the La4In2O(100) surface in No. 139 (4.9 Å thick film) was studied in HSE03, where its calculated Eg equals 0.0 eV.